Computed values

| Compound | Symmetry | Case | Theory | Remark | Result |
|---|---|---|---|---|---|
| G-phase Hf6Co16Si7 | - | (100) face, Hf4Si3-terminated, with 4 Co beneath | r2SCAN | - | electron work function 3.58 eV |
| Y4Al2O9 (yttrium aluminium monoclinic) | P21/c, No. 14 | neutral v_Y, Wyckoff position 4e at (0.16, 0.62, 0.58), Y-rich limit | r2SCAN | - | formation energy E_f 14.42 eV |
| ZnWO4 | P2/c | Zn migration by the vacancy mechanism, charge: 2, path: the easiest | r2SCAN on a learned potential's paths | - | diffusion barrier 1.45 eV |
| Sr2SnSbAs | P21/m, No. 11 | (10-1) face, As-terminated, with Sr beneath | r2SCAN+rVV10 | - | surface relaxation Δz of the outer As atoms (relative to the slab center, outward positive) 0.10 Å |
| U4Tc7Ge6 | Im-3m, No. 229 | (100) face, Ge-terminated, with U4Tc2 beneath and, on the other side, Tc5Ge4-terminated, with Ge beneath | r2SCAN | - | mean surface energy γ 2.24 J/m^2; azimuthally averaged mean surface stress (tensile > 0) 1.8 N/m |
| ordered CdSiAs0.5P1.5 | C2, No. 5 | v_Si | r2SCAN with HSE06 band edges | further charges may be stable | zero-phonon energy for electron capture at a centre of charge +1 1.26 eV; lattice reorganization energy λ (e⁻ capture, initial q = +1) 0.51 eV; mean phonon energy ħω for electron capture at q = +1 26 meV; lower bound on the HR factor for electron capture at charge +1 19.5; classical barrier height E_b for radiationless electron capture at defect charge +1 0.28 eV; emission peak energy for radiative electron capture in charge state +1 0.75 eV |
| Chevrel-phase Mo3Se4 | - | neutral v_Mo, molybdenum chemical potential at its upper limit | r2SCAN | - | formation energy E_f 2.24 eV |
| Sr2SnO4 (distrontium stannate) | Cmce, No. 64 | F_O, Wyckoff position 8f (0, 0.16, 0.05), at the chemical potential limit most favorable to the defect | r2SCAN with HSE06 band edges | - | E_form at the VBM (q = +1) -2.39 eV; E_form at the VBM (q = -1) 5.68 eV |